Calculations on the neutral iridium vacancy (V_Ir) in Al4Pd3Ir [R3] (32 atoms per supercell) with LDA yield a DOS near EF (about ±0.4 eV) of 0.369 states/eV per atom.